Simulation summary

- C6H10O6 (space group C2, No. 5): r²SCAN+rVV10 formation energy -0.61 eV/atom
- CoRh2Pd (space group R3m): r²SCAN formation energy 0.03 eV/atom
- U3ZnRb2S8 (space group R3m, No. 160): r²SCAN+rVV10 formation energy -1.55 eV/atom
- TcSrH9 (space group P63/mmc, No. 194): r²SCAN formation energy -0.27 eV/atom
- Pd12FeCr3 (space group P4/mmm, No. 123): r²SCAN formation energy -0.15 eV/atom
- Zn2HgCs2Br6 (space group P-1, No. 2): r²SCAN+rVV10 formation energy -1.29 eV/atom
- AlYSe3 (space group Cm, No. 8): r²SCAN+rVV10 formation energy -1.54 eV/atom
- Sn2PtPdSr (space group I-4m2, No. 119): r²SCAN formation energy -0.75 eV/atom
- PaCoSrO5 (space group C2/c, No. 15): r²SCAN+U formation energy -2.91 eV/atom
- Cd2K3SbO6 (space group C2/m, No. 12): r²SCAN formation energy -1.62 eV/atom
- Sn2Sc6C (space group Fm-3m, No. 225): r²SCAN formation energy -0.69 eV/atom
- SnGa10Ag2 (space group Fmmm, No. 69): r²SCAN formation energy 0.17 eV/atom
- Ag3NpS4 (space group P2/c): r²SCAN formation energy -0.75 eV/atom
- NaCeO5As (space group C2/c, No. 15): r²SCAN formation energy -2.40 eV/atom
- Al8Ir4Fe3 (space group Pm-3m, No. 221): r²SCAN formation energy -0.70 eV/atom
- RhFe2Mn3As3 (space group Amm2, No. 38): r²SCAN formation energy -0.31 eV/atom
- TiZnK2Se4 (space group I-4, No. 82): r²SCAN+rVV10 formation energy -1.22 eV/atom
- OsPbAg2Cl8 (space group P2/m, No. 10): r²SCAN+rVV10 formation energy -0.83 eV/atom
- Rb2LiHgCl5 (space group Cmc21): r²SCAN+rVV10 formation energy -1.78 eV/atom
- AuAg2I4 (space group P-42m, No. 111): r²SCAN+rVV10 formation energy -0.10 eV/atom
- K2YSbTe4 (space group P2/m): r²SCAN+rVV10 formation energy -1.14 eV/atom
- Ag2RuLa8 (space group C2/m, No. 12): r²SCAN formation energy -0.17 eV/atom
- Rb2In2As2O (space group C2/m): r²SCAN+rVV10 formation energy -0.93 eV/atom
- Ag2Pd6La3 (space group Im-3m, No. 229): r²SCAN formation energy -0.68 eV/atom
- Ni(NO3)2·4H2O (space group P-1): r²SCAN+U+rVV10 formation energy -0.90 eV/atom
- Li6HO(PO4) (space group F-43m): r²SCAN formation energy -2.05 eV/atom
- Ir4RuCr3 (space group Pmma, No. 51): r²SCAN formation energy -0.23 eV/atom
- TiCuF6 (space group C2/c, No. 15): r²SCAN formation energy -2.96 eV/atom
- SnGa3Pt4Y2 (space group P-4m2, No. 115): r²SCAN formation energy -1.00 eV/atom
- Sc2YSe4 (space group Cmcm, No. 63): r²SCAN formation energy -2.01 eV/atom
- PtPd9Y2 (space group P4/mmm, No. 123): r²SCAN formation energy -0.58 eV/atom
- VMg2N3 (space group C2/c, No. 15): r²SCAN formation energy -1.14 eV/atom